DFT results

[LAK on r2SCAN geometries] a-Ga-Zn-O (cation ratio Ga:Zn = 1:5), Zn atom (bonded to 5 O; 3.44 Å from the defect) at an O vacancy (charge 0; the missing O was bonded to 1 Ga and 3 Zn; nearest metals Ga at 1.4 Å, Zn at 1.7 Å, Zn at 2.0 Å, Zn at 2.3 Å and Zn at 3.4 Å) (remark: such values missed their lab check; a learned potential made the glass): quadrupole coupling C_Q of ⁶⁷Zn = -11.8 MHz